hexagonal GaN (No. 186), N vacancy at the threading mixed (a+c) dislocation, Burgers vector 1/3⟨11-23⟩, line along [0001], glide plane (1-100), lowest core structure found, one defect per 10.4 Å of line / dielectric-dependent r2SCAN hybrid on r2SCAN geometries (remark: the same calculation in r2SCAN missed its lab check in Si; may not be converged with the cell's size) / binding energy to the dislocation (positive if they attract, charge +1) 2.89 eV
hydroxylated α-cristobalite SiO2(101) (single silanols, 4.9 OH/nm²), band of the antisymmetric Si-O stretch of O bonded to two Si (one mode per cell) at the reacting site after the step O-H* + Si(nPr)Cl3 → O-Si(nPr)Cl2* + HCl, 1.6 nm² cell / GGA-PBEsol (remark: the product may have lower forms) / mean length of the stretching bonds 1.630 Å
Zr at the (10-11)[1-210] symmetric tilt grain boundary in hcp Ru, substituting on the most compressed Ru site, one solute atom per 0.66 nm² / r²SCAN (remark: this method missed its lab check) / segregation energy from a substitutional site in bulk Ru (negative if bound) 0.31 eV
In-Ga-Zn oxide (amorphous, 5:1:6 metal atomic ratio), O atom (bonded to 2 In and 2 Zn; 3.75 Å from the defect) at an O vacancy (charge 0; the missing O was bonded to 1 In, 1 Ga and 2 Zn; nearest metals Ga at 1.5 Å, In at 2.0 Å, Zn at 2.1 Å, Zn at 2.8 Å and Zn at 2.9 Å) / r²SCAN (remark: such values missed their lab check; a learned potential made the glass) / quadrupole coupling C_Q of ¹⁷O -2.49 MHz / field-gradient asymmetry η 0.39
bare Pt(111) following chlorine adsorption, 3.7 × 10¹⁴ cm⁻² Cl added, reaction HCl(g) → Cl(surface) + 1/2 H2(g), 0.80 nm² cell / rev-vdW-DF2//r2SCAN+rVV10 (remark: r2SCAN+rVV10 missed its lab check; r2SCAN+rVV10's magnetism here may be an artefact) / mean reaction energy (from zero up to this coverage) -0.54 eV
gas-phase reaction TaCl4(NEt2) → TaHCl4 + EtN=CHMe / CCSD(T)//PBE0-D3(BJ) (remark: not checked against measurements) / reaction enthalpy at 298 K 201.0 kJ/mol
clean (100) surface of TiN, reaction Ru(dmbd)(CO)3 → Ru(dmbd)(CO)2* + CO* (Ru(dmbd)(CO)3 = tricarbonyl(2,3-dimethylbutadiene)ruthenium) at a full inhibitor layer of butanethiol (bound by BuSH → C4H9S* + ½ H2; 5.6 per nm²), less one molecule per cell,, 1.78 nm² cell / r2SCAN+rVV10 (remark: not checked against measurements; a spectator ligand has slipped on or left its metal; from a constrained structure, not a true saddle; other bonds change too; the inhibitors move aside, over an unknown barrier; the reference layer relaxed to a lower form) / transition-state energy (relative to the separated reactants) 2.23 eV / shift of the transition-state energy by the inhibitor (inhibited less uninhibited surface, each at its best site) 3.22 eV
clean monoclinic HfO2(-111) surface, band of the antisymmetric C-H stretch of CH3 bonded to N (the higher in wavenumber of 2 such; one mode per cell) at the reacting site after the step SiMe3(NMe2) → SiMe3* + NMe2*, 1.3 nm² cell / r2SCAN+rVV10 (remark: such values missed their lab check in r2SCAN+rVV10; the product may have lower forms) / harmonic wavenumber 3072 cm-1 / anharmonic wavenumber (Morse estimate) 2940 cm-1 / harmonic wavenumber with D in place of H 2277 cm-1
gas-phase reaction V(NEtMe)4 → VH(NEtMe)3 + MeN=CHMe / ωB97M(2)//PBE0-D3(BJ) (remark: not checked against measurements) / reaction enthalpy at 298 K 177.9 kJ/mol
gas-phase dissociation HfCpCl⁻ → HfCp⁻ + Cl / ωB97M-V//ωB97X-D3(BJ) (remark: not checked against measurements) / dissociation energy at 0 K 5.89 eV
unsupported 5-cation-layer (111) slab cleaved from ferroelectric o-ZrO2 (Pca21), polar axis c, with 4 × (O added as a peroxide) on each face per 46 Å² cell / one-shot HSE06 on r2SCAN+rVV10 orbitals and geometries (remark: not checked against measurements; the k-mesh can miss a band edge) / electron affinity (from the bulk band edge, polarization's positive face) 2.49 eV / electron affinity (from the bulk band edge, polarization's negative face) 3.71 eV
dissociation of Ta(NH3)F5* into Ta(NH3)F4* and F* on N-terminated ε-TaN(10-11) / optB88-vdW//rev-vdW-DF2 (remark: this method puts whole depositions too far uphill) / reaction energy (each species adsorbed separately) -0.98 eV
polar orthorhombic (Pca21) HfO2 with Ti on 6.25% of the cation sites, (111) film at +3% biaxial strain, one quasi-random Hf30Ti2O64 cell / DFT-LDA (remark: not checked against measurements) / mean optical permittivity 5.27
the reaction SiH2I2* → SiHI2* + H* on Si-terminated ZrSi2(021) (axes c < a < b) / harmonic transition-state theory on rev-vdW-DF2 (remark: this method missed its lab check on barriers; no saddle, as the path falls straight to the products; further bonds break past the saddle) / log10 of the forward rate constant in s⁻¹ (200 °C) 11.9 / log10 of the forward rate constant in s⁻¹ (300 °C) 11.9 / log10 of the forward rate constant in s⁻¹ (400 °C) 12.0 / log10 of the backward rate constant in s⁻¹ (300 °C, per site at unit coverages) 1.4 / log10 of the reaction probability per collision from the gas (300 °C) 0.0
β-Si3N4(0001) with 6.0 NH2 and 6.0 NH per nm², reaction N-MoCl4* + NH3 → N-MoCl3(NH2)* + HCl (co-reactant's ligand exchange; following N-H* + MoCl5 → N-MoCl4* + HCl; the grafted Mo is bonded to one N of the surface; one surface proton has also moved), 1.50 nm² cell / transition-state theory on rev-vdW-DF2//r2SCAN+rVV10 (remark: r2SCAN+rVV10 missed its lab check on barriers; the products lie above the transition state) / log10 of the rate constant of crossing the barrier in s⁻¹ (from the adsorbed state, 300 °C) 3.4 / log10 of the rate constant of crossing the barrier in s⁻¹ (from the adsorbed state, 400 °C) 4.9
a-InGaZnO4 (cooling rate 270 K/ps), Zn atom (bonded to 4 O; 3.09 Å from the defect) at an O vacancy holding two H (charge 0; as two H on metals; the missing O was bonded to 3 Zn; nearest metals Zn at 1.6 Å, Zn at 2.1 Å, Zn at 2.3 Å, Zn at 3.1 Å and In at 3.7 Å) / HSE06 on r2SCAN geometries (remark: such values missed their lab check; a learned potential made the glass) / quadrupole coupling C_Q of ⁶⁷Zn 17.6 MHz
5-fold site on the ScF3(100) surface, reaction Sc(CH3)2* + F* + Al(CH3)3(g) → Sc(CH3)3* + AlF(CH3)2(g) at a top Sc atom (originally bonded to 5 F), 1.62 nm² cell / ωB97M-V//r2SCAN+rVV10 (remark: not checked against measurements) / reaction energy of the ligand's uptake 0.56 eV
tin-doped Hf0.5Zr0.5O2 in the polar Pca2_1 phase, Sn on 6.25% of cation sites, (111) film at 0% biaxial strain, one quasi-random Hf15Zr15Sn2O64 cell / DFT-LDA (remark: not checked against measurements) / calculated band gap (counting any defect levels) 3.7 eV
gas-phase dissociation ZrCpMe3⁺ → ZrCpMe2⁺ + CH3 / ωB97M-V//ωB97X-D3(BJ) (remark: not checked against measurements) / dissociation energy at 0 K 0.82 eV
polar orthorhombic (Pca21) HfO2 with Ce on 12.5% of the cation sites, with the dopants filling adjacent cation planes in turn, normal to the polar phase's b axis, stress-free, Hf28Ce4O64 cell, uniform polarization reversal with the polar and spacer layers swapping roles / r²SCAN (remark: the same calculation in r2SCAN+rVV10 missed its lab check; another path to the same state is lower; real films switch at far lower fields) / intrinsic coercive field from the path's steepest slope (forward) 12.5 MV/cm / intrinsic coercive field from the path's steepest slope (backward) 12.6 MV/cm
clean (0001) facet of Co, reaction MoO2Cl2 → MoO2Cl* + Cl* at a full inhibitor layer of acetic acid (bound by AcOH → C2H3O2* + ½ H2; 6.8 per nm²), 1.47 nm² cell, gas at 10 Pa / transition-state theory on r2SCAN+rVV10 (remark: not checked against measurements; from a constrained structure, not a true saddle; the adsorbed precursor is ionized, so this holds only at about one per cell; the product can fall back, so it assumes a further step that takes 1 s; the top may be a constrained point on the way into the layer; with estimated vibrations) / log10 of the net rate per site in s⁻¹, ignoring competing reactions (250 °C) -13.8 / log10 of the net rate per site in s⁻¹, ignoring competing reactions (400 °C) -13.7 / log10 of the net rate per site in s⁻¹, ignoring competing reactions (550 °C) -13.6
am-Al2O3 with a surface OH concentration of 7.2 per nm², Cl atom (in Cl2P; bonded to P; one of 2 alike) of reacted PCl3 (split into Cl2P (on O) and HCl (with H from the slab, with no bond to the surface)), coverage 0.90 per nm² / HSE06 ΔSCF on r2SCAN+rVV10 geometries (remark: not checked against measurements; one small patch, and a learned potential made the glass; the surface is metastable, as it has a lower form; other products may be lower) / core-level Cl 2p3/2 binding-energy shift (relative to Cl bonded to P in gaseous PCl3) -2.02 eV
decomposition of the ZnCl adsorbate to Zn and Cl adatoms on molybdenum (110) / harmonic transition-state theory on optB88-vdW//rev-vdW-DF2 (remark: the same calculation in rev-vdW-DF2 missed its lab check on barriers) / log10 of the forward rate constant in s⁻¹ (200 °C) 12.0 / log10 of the forward rate constant in s⁻¹ (300 °C) 12.1 / log10 of the forward rate constant in s⁻¹ (400 °C) 12.2 / log10 of the backward rate constant in s⁻¹ (300 °C, per site at unit coverages) 7.4
AlAs, substitutional H impurity at the As site (H_As), neutral, H relaxed off the site, like an interstitial beside a vacancy, 1e20 defects/cm³, 300 K, relaxation-time approximation / PBEsol (partly with r2SCAN force constants) + T-matrix and Boltzmann transport (remark: the same calculation in r2SCAN missed its lab check) / phonon frequency (below which 50% of the heat is carried) 1.3 THz / phonon mean free path (below which 50% of the heat is carried) 230 nm
isolated neutral Sc–Co diatomic system, lowest electronic state found, head-on collision, by centre-of-mass energy / scalar-relativistic MP2 (remark: not checked against measurements) / distance of closest approach (at 100 eV) 0.879 Å / distance of closest approach (at 300 eV) 0.690 Å / distance of closest approach (at 1000 eV) 0.507 Å / distance of closest approach (at 3000 eV) 0.3403 Å
initially bare Si(100), with buckled dimers (p(2×2)), after adsorbing 13.5 Cl per nm², reaction HCl(g) → Cl(surface) + 1/2 H2(g), 1.18 nm² cell / r2SCAN+rVV10 (remark: this method missed its lab check on metals; a rebuilt layer, which a real surface needn't reach) / mean reaction energy (from zero up to this coverage) -1.26 eV
CH2NH2* → CH2NH* + H* on the Mo/N-terminated β-Mo2N(001) surface / rev-vdW-DF2 (remark: this method missed its lab check; the program warned about an electronic state) / activation barrier from the adsorbed reactant 1.04 eV
B-doped wurtzite Al0.67Sc0.33N with B on 16.7% of cation sites, (0001) film at +2% biaxial strain, one quasi-random Al24Sc16B8N48 cell / r²SCAN (remark: not checked against measurements) / lattice constant a 3.285 Å / lattice constant c 4.772 Å
gas-phase reaction GeCl3(acac) → GeCl3 + acac, acac: acetylacetonato / a collision-limit estimate on ωB97M(2)//PBE0-D3(BJ) (remark: not checked against measurements) / log10 of an upper bound on the high-pressure rate constant in s⁻¹ (200 °C) -12.5 / log10 of an upper bound on the high-pressure rate constant in s⁻¹ (300 °C) -6.7 / log10 of an upper bound on the high-pressure rate constant in s⁻¹ (400 °C) -2.6
(10-10) surface of AlN with one NH2 group bonded to each outermost aluminum and one hydrogen atom to each outermost nitrogen, band of the C-C stretch of CH3 bonded to C (mixed with the rock of CH3 bonded to C; one mode per cell) at the reacting site after the step N-H* + Hf(NEtMe)4 → N-Hf(NEtMe)3* + HNEtMe, 0.9 nm² cell / rev-vdW-DF2 (remark: the product may have lower forms) / harmonic wavenumber 1027 cm-1
GaP, substitutional O impurity at the P site (O_P), net spin 0 μB at charge +1 and 1 μB at charge 0 / r²SCAN (remark: this level is far from its measurements; from an extrapolated curve; such barriers missed their lab check, and real ones can be far lower) / classical capture barrier from the configuration-coordinate curves (hole capture at charge 0) 0.34 eV
C (Fd-3m), interstitial O, charge 0, C2 symmetry, local vibrational mode: the 2nd highest of 2 found about its light atoms, mostly of atoms other than the defect's O / PBEsol at r2SCAN's lattice / harmonic wavenumber 1444 cm-1